Computed values

Within r2SCAN with the coupling to phonons, calcium-intercalated graphite (CaC6) is found to have a Sommerfeld coefficient γ (r2SCAN, SOC-corrected where applicable) of 6.08 mJ/(mol K²).

YMnGa [Imma] was studied in r2SCAN+DMFT at 600 K with a fixed double counting, where its relative resistivity variation (assumed scattering rate 1/τ → 0.1/τ) equals 8 %, its paramagnetic PF (DMFT, 600 K) equals 0.0 μW/(cm K²) and its paramagnetic DMFT electronic thermal conductivity at 600 K equals 9.3 W/(m·K).